Simulation summary

r2SCAN predicts that the SiGe(110)/BaGe interface has an interface energy E_int of 0.498 J/m2.

r2SCAN gives the CdS(0001)/Sn interface an interface energy E_int of 0.372 J/m2.

r2SCAN gives the BAs(001)/Sb interface an interface energy E_int of 0.773 J/m2.

r2SCAN predicts that the Si(110)/Gd3Si5 interface, with B segregated at the interface has an interface energy E_int of 1.05 J/m2.